Crystal; Space group; Case; Functional; Result
LMP; Pnma, orthorhombic; -; DFT (PBE); distance from P to its farthest first-shell neighbor 1.573 Å
ordered InP₀.₈₇₅As₀.₁₂₅; Cm, monoclinic; biaxial ε_∥ = -3%, (010) plane; r2SCAN meta-GGA; "distance from P to its farthest first-shell neighbor 2.550 Å; strain perpendicular to the (010) plane 2.298 %"
In4Ga2P3As3; Cm; +2% uniaxial strain along [001]; r2SCAN meta-GGA; "distance from P to its farthest first-shell neighbor 2.595 Å; average lateral strain -0.657 %"
BaPbPI; Pmm2, orthorhombic; pressure: 1 GPa; DFT (PBE); "distance from P to its farthest first-shell neighbor 3.057 Å; volume change -5.782 %"